DFT (PBEsol) gives In$_3$Ga$_3$P$_4$Sb$_2$ [Cm] a mixing enthalpy with respect to Cm Ga$_3$P$_2$Sb and Cm In$_3$P$_2$Sb of 6.580 meV atom⁻¹.